Calculations on an O atom (bonded to 2 In and 2 Ga; 2.75 Å from the defect) at interstitial H (charge +1; as a hydroxyl; nearest metals Ga at 2.4 Å, In at 2.4 Å, Ga at 2.6 Å, Ga at 2.6 Å and In at 2.8 Å) in amorphous InGaO_x (In/Ga = 2/1) with r2SCAN (remark: not checked against measurements; a learned potential made the glass; includes a lasting rearrangement of the glass; without the cell's charged background, about 0.2 eV higher per unit of positive charge; with the core hole its sign may differ) yield a ΔEB(O 1s, initial state) with respect to the pristine-film O average of 0.08 eV and an initial-state O 1s core-level binding energy shift relative to the same atom in the defect-free structure of -0.33 eV.